interstitial H in amorphous InGaZnO4 of low density (5.24 g/cm³), mean over samples, Fermi level at the conduction band minimum, against ½H2 | HSE06 (relaxed in HSE06) (remark: a learned potential made the glass; not checked against measurements) | formation energy of the most favorable site in the +1 charge state: -0.91 eV | energy of formation at the most favourable site (charge -1, only the hydride included at -1): 0.29 eV